Q: What does GGA-PBEsol give for the step running along the [11̄0] direction on the (110) facet of iridium (Fm3̄m, No. 225) (no reconstruction, monolayer-high, from the (7 7 1̄) vicinal surface with 13.4 Å wide terraces)?
A: The lowering of the step energy by relaxation (per period) is 52 meV, the number of missing neighbours per period (within 3.25 Å, beyond the terraces') is 0.00, the step period is 2.71 Å and the step height is 1.36 Å.

Task: estimate the GGA-PBEsol result for the step along [-12-10] (that of faces tilted towards (0001)) on the (10-11) surface of Co (P63/mmc) (unreconstructed, terrace ending in a close pair of planes, one layer high, from the vicinal (20-23) surface with terraces 10.0 Å wide, lowest-energy edge termination in PBEsol, whose least coordinated atom is Co with 7 neighbours).
Answer: lowering of the step energy by relaxation (per period) 41 meV, number of missing neighbours per period (within 2.92 Å, beyond the terraces') 1.44, step period 2.45 Å and step height 1.87 Å